Task: estimate the r2SCAN+rVV10 with HSE06 band edges result for rhombohedral La4Ti3O12(10-14) deposited on tetragonal AlInP2(001) [zincblende (100)].
Answer: valence band offset of the film with respect to the substrate -2.75 eV and conduction band offset of the film with respect to the substrate -0.440 eV

Q: What does r2SCAN+rVV10 give for tetragonal MgF2(101) on a monoclinic ZnV2O6(001) substrate?
A: The work of separation per unit area is 0.618 J/m^2, the closest atomic contact across the interface is 2.03 Å and the interface dipole potential is 0.469 eV.

Task: estimate the r2SCAN+rVV10 with HSE06 band edges result for R-3c Al2O3(0001) on P-3m1 Ge2Sb2Te5(0001).
Answer: valence band offset of the film with respect to the substrate -2.78 eV and conduction band offset of the film with respect to the substrate 5.08 eV

Task: estimate the HSE06 + spin-orbit coupling result for the interface of In0.4375Ga0.5625As0.5Sb0.5 with AlAsSb (Sb fraction 0.875), strained to InAs (001).
Answer: conduction band offset of the second layer with respect to the first layer 0.924 eV, valence band offset of the first layer with respect to the second layer 0.239 eV, calculated energy gap of the first layer 0.334 eV and calculated energy gap of the second layer 1.50 eV

Q: What does r2SCAN+rVV10 give for Re(0001) on Nb2O5(100) (B-type pentoxide structure) (remark: this method failed a lab check: a work of adhesion's change between two substrates)?
A: The interface separation energy is 1.47 J/m^2, the metal–substrate work of adhesion Wa (not exceeding 2σ_metal) is 1.47 J/m^2 and the contact angle (CA) is 123 deg.

Q: What does r2SCAN+rVV10 give for cubic TiC(100) on a cubic Li3Sb(110) substrate, lattice match 2 (remark: this method failed a lab check: work of separation)?
A: The work of separation per unit area is 1.04 J/m^2.

Task: estimate the r2SCAN+rVV10 result for Fm-3m NaCl(100) on Fd-3m CoAl2O4(100).
Answer: closest atomic contact across the interface 2.13 Å and interface dipole potential -2.22 eV

Task: estimate the r2SCAN+rVV10 with HSE06 band edges result for cubic SrO(100) deposited on triclinic HfZrO4(001) [baddeleyite (001)].
Answer: valence band offset of the film with respect to the substrate 0.489 eV and conduction band offset of the film with respect to the substrate -0.105 eV

Task: estimate the r2SCAN+rVV10 result for cubic KBr(100) on an orthorhombic GeAsSe(001) substrate.
Answer: work of separation per unit area 0.202 J/m^2, closest atomic contact across the interface 3.47 Å and interface dipole potential -0.294 eV

Task: estimate the r2SCAN with hybrid band edges result for the interface between a-Si0.6Y0.4O1.1N0.47 and 4H-SiC (remark: a learned potential made the glass).
Answer: hole tunneling barrier 0.720 eV

Task: estimate the r2SCAN+rVV10 with HSE06 band edges result for Fm-3m BaF2(111) on Pnma K2SO4(100).
Answer: valence band offset of the film with respect to the substrate -1.91 eV and conduction band offset of the film with respect to the substrate -0.656 eV

Task: estimate the r2SCAN+rVV10 result for Ba3Cd2As2F4 in I4/mmm, #139.
Answer: modulus of rigidity (G) 29 GPa and Young's modulus E 75 GPa

Task: estimate the r2SCAN+rVV10 result for cubic NbN(100) on a tetragonal FePt(001) substrate.
Answer: work of separation per unit area 2.86 J/m^2, closest atomic contact across the interface 2.48 Å and contact potential difference (CPD) -1.99 eV

Task: estimate the HSE06 + spin-orbit coupling result for the interface of In0.25Ga0.75As0.6875Sb0.3125 with GaAsSb (Sb fraction 0.5), strained to InP (001).
Answer: conduction band offset of the second layer with respect to the first layer 0.245 eV, valence band offset of the first layer with respect to the second layer -0.0535 eV, calculated energy gap of the first layer 0.550 eV and calculated energy gap of the second layer 0.741 eV

Q: What does r2SCAN+rVV10 give for Pm-3m FeCo(110) on Fm-3m NaCl(100) (remark: this method failed a lab check: work of separation)?
A: The work of separation per unit area is 0.431 J/m^2.

Q: What does r2SCAN+rVV10 with HSE06 band edges give for GaSe(0001) [P-6m2] deposited on cubic MgSe2(100)?
A: The valence band offset of the film with respect to the substrate is 0.379 eV and the conduction band offset of the film with respect to the substrate is -0.506 eV.

Q: What does r2SCAN+rVV10 give for I4/mcm Pt3Ge(101) on P63mc BeO(0001)B, fit 2 (remark: this method failed a lab check: work of separation)?
A: The work of separation per unit area is 1.43 J/m^2.

Q: What does r2SCAN+rVV10 with HSE06 band edges give for F-43m ZnTe(110) on P-3m1 BaMg2Bi2(0001)?
A: The valence band offset of the film with respect to the substrate is -0.938 eV.

Task: estimate the r2SCAN+rVV10 with HSE06 band edges result for monoclinic Y2MoO6(010) deposited on cubic ThO2(110).
Answer: valence band offset of the film with respect to the substrate -0.572 eV and conduction band offset of the film with respect to the substrate -3.27 eV

Task: estimate the r2SCAN+rVV10 result for hexagonal NbAu2(11-20) on a cubic CuI(100) substrate, lattice match 2 (remark: this method failed a lab check: work of separation).
Answer: work of separation per unit area 1.24 J/m^2

Task: estimate the r2SCAN+rVV10 with HSE06 band edges result for cubic NaBr(100) deposited on tetragonal ZnGa2Te4(100).
Answer: valence band offset of the film with respect to the substrate -1.18 eV and conduction band offset of the film with respect to the substrate 2.62 eV

Q: What does r2SCAN+rVV10 give for cubic Al(110) on a cubic CeO2(110) substrate, lattice match 3 (remark: this method failed a lab check: work of separation)?
A: The work of separation per unit area is 2.48 J/m^2.

Task: estimate the r2SCAN+rVV10 with HSE06 band edges result for cubic InP(110) deposited on orthorhombic BaZnF4(010).
Answer: valence band offset of the film with respect to the substrate 4.60 eV and conduction band offset of the film with respect to the substrate -1.18 eV

Q: What does r2SCAN+rVV10 with HSE06 band edges give for MoTe2 on PtSeS (remark: this method failed a lab check: barrier for holes)?
A: The valence band offset of the bottom layer with respect to the top layer is -1.44 eV.

Q: What does r2SCAN+rVV10 give for the SrSnO3(001)–Ni(111) interface?
A: The interfacial distance is 1.29 Å.

Q: What does r2SCAN+rVV10 give for cubic Pt(111) on a cubic Pd(111) substrate?
A: The work of separation per unit area is 4.04 J/m^2, the closest atomic contact across the interface is 2.75 Å and the contact potential difference (CPD) is 0.548 eV.

Task: estimate the r2SCAN+rVV10 result for P63/mmc Cd(0001) on Ia-3 Y2O3(110).
Answer: closest atomic contact across the interface 2.30 Å and interface dipole potential 1.62 eV

Q: What does r2SCAN give for Ta3Re2CoSi2B in P-62m?
A: The calculated density is 14.13 g cm⁻³, the energy relative to the most stable decomposition products is 103 meV per atom, the cohesion energy is 7.11 eV/atom and the DOS at the Fermi level is 0.40 per eV per atom.

Q: What does r2SCAN give for NbV2W7(100) surface in P2/m, #10?
A: The workfunction is 3.9 eV.

Q: What does r2SCAN+rVV10 give for cubic RbBr(110) on an orthorhombic RbO(011) substrate, lattice match 2?
A: The work of separation per unit area is 0.230 J/m^2, the closest atomic contact across the interface is 2.74 Å and the interface dipole potential is 0.482 eV.

Q: What does HSE06 + spin-orbit coupling give for the interface of InGaAs (In fraction 0.6875) with AlAsSb (Sb fraction 0.25), strained to In0.25Ga0.75As (001)?
A: The conduction band offset of the second layer with respect to the first layer is 0.771 eV, the valence band offset of the first layer with respect to the second layer is 0.317 eV, the calculated energy gap of the first layer is 0.505 eV and the calculated energy gap of the second layer is 1.59 eV.

Q: What does r2SCAN give for Mg2Ru2Si in C2/c, #15?
A: The first-step mass gain due to Mg uptake is 4.4 %.